Simulation summary

At the DFT (LDA) level, ScSeCl (Pmmn) (remark: doubtful) shows a m<sub>h</sub>* (harmonic average over directions) of 0.512 m_e.